[optB88-vdW//rev-vdW-DF2] SiH2Cl2* → SiHCl2* + H* step on Si-terminated t-WSi2(112) at a N(CH3)2 precoverage of 4.0 nm⁻², supercell area of 1.24 nm² (remark: not checked against measurements): energy of reaction with all species adsorbed separately = -0.58 eV
[r2SCAN+rVV10//rev-vdW-DF2] CoCl2* dissociation into CoCl* and Cl* on Si-terminated CoSi2(111) with 10.8 preadsorbed H atoms per nm², supercell area of 1.12 nm² (remark: this method puts whole depositions too far uphill): energy of reaction with all species adsorbed separately = -0.34 eV
[rev-vdW-DF2] the reaction SiH3CH3* → CH3* + SiH3* on Ni/Si-terminated NiSi(111) precovered with 1.9 (Cp) per nm², 1.54 nm² cell (remark: not checked against measurements; an adsorbed state may be short-lived): energy of reaction with all species adsorbed separately = -1.18 eV
[r2SCAN+rVV10//rev-vdW-DF2] reaction Ir(MeCp)(cod)* + H* → Ir(cod)* + MeCpH* on Ir(100), MeCpH: 1-methylcyclopentadiene, cod: 1,5-cyclooctadiene (remark: this method puts whole depositions too far uphill): energy of reaction with all species adsorbed separately = -3.50 eV